DFT results

LaZnIn [P6₃mc], lead substitutional on indium, site fraction 1/8 by PET-OMat-S (machine-learned potential) → substitution energy -0.04 eV
Ca₆Mg₅Al [C2/m], tin substitutional on magnesium (site 1 of 3), site fraction 1/10 by HSE06 (remark: doubtful: it includes the strain energy of another functional's geometry) → substitution energy -1.30 eV
Cu2ZnSnS4 [I-4], Bi substituting for Cu (site 1 of 2), 1 in 10 by LDA (remark: doubtful: it includes the strain energy of another functional's geometry) → substitution energy 2.84 eV
AlSiP [P3m1], Ga substituting for Al (next to 3 P and 1 Si), 1 in 18 by r2SCAN → substitution energy 0.29 eV
Pt₇Al [Fm3̄m], germanium substitutional on aluminum, site fraction 1/4 by r²SCAN+SOC → substitution energy 1.71 eV
Hf₂TiV₂S₁₀ [P3̄m1], niobium substitutional on vanadium, site fraction 1/6 by SevenNet-l3i5 (machine-learned potential) (remark: doubtful: it includes the strain energy of another functional's geometry) → substitution energy -0.66 eV
Zr3Ta2C5 [C2/m], Hf substituting for Ta, 1 in 6 by optB88-vdW (remark: doubtful: it includes the strain energy of another functional's geometry) → substitution energy -0.74 eV
kotulskite (PdTe) [P6₃/mmc], chlorine substitutional on tellurium, site fraction 1/16 by LDA (remark: doubtful: it includes the strain energy of another functional's geometry) → substitution energy 0.05 eV
LaRuFeP₂ [I4̄m2], zirconium substitutional on lanthanum, site fraction 1/5 by r²SCAN+SOC → substitution energy 1.94 eV
AgGa6Sn [P4/mmm], Cu substituting for Ag, 1 in 4 by r²SCAN+SOC → substitution energy 0.10 eV
Cs₂NbBr₂I₄ [I4/mmm], iron substitutional on niobium, site fraction 1/4 by PBEsol → substitution energy 1.45 eV
Bi4As2Se3 [P-3m1], Si substituting for As, 1 in 8 by vdW-DF3-opt2 (remark: doubtful) → substitution energy 1.26 eV
Nb₂AsP [P1], molybdenum substitutional on niobium (site 1 of 4), site fraction 1/12 by SevenNet-l3i5 (machine-learned potential) → substitution energy 0.60 eV
TiVW₄N₆ [Pm], carbon substitutional on nitrogen (site 4 of 6), site fraction 1/12 by r2SCAN → substitution energy 0.31 eV
Cs2LiTlCl6 [Fm-3m], Pb substituting for Li, 1 in 4 by MACE-MPA-0 (machine-learned potential) → substitution energy 1.00 eV
Sc6Cu5Zn [Cmmm], Hf substituting for Sc (next to 7 Cu, 6 Sc and 1 Zn), 1 in 18 by PBEsol → substitution energy 0.41 eV